First-principles data

Compound	Symmetry	System	Method	Volume [Å³ per atom]
TaW₂MoS₈	P6̄m2	ε_biax = -1% in the (0001) plane	GFN1-xTB (tight binding)	17